Calculated properties

ZrTaC2 (P-3m1, No. 164) was studied in PBEsol, where its calculated energy band gap equals 0.00 eV. In experiments on unstrained Bi2Se3 (tetradymite, R-3m), the band gap is 0.27 eV (298 K). Within evGW0@r²SCAN, orthorhombic Bi2Se3 (Pnma) (-0.75% biaxial strain in the (001) plane) is found to have a calculated energy band gap of 1.49 eV. Within HSE06, Ti4SnSiN2 (P-6m2) is found to have a calculated energy band gap of 0.00 eV. Within HSEsol, HfCd (P4/nmm, No. 129) (lattice parameters set to HfAg values) is found to have a calculated energy band gap of 0.00 eV.